Simulation summary

LaAgMgTe$_3$ (P2$_1$/m, no. 11), at 300 K; r2SCAN+rVV10; lattice thermal conductivity within one 100 nm grain (a) 0.58 W/(m K); lattice thermal conductivity within one 100 nm grain (b) 1.1 W/(m K); lattice thermal conductivity within one 100 nm grain (c) 0.53 W/(m K)